At the SOGGA11 level, Bi1 Ca2 O7 Sb1 (Imma) shows a mean atomic volume of 14.1 Å³ per atom. At the DFT (LDA) level, Bi1 I2 O2 Y1 (P4mm) shows a mean atomic volume of 23.0 Å³ per atom.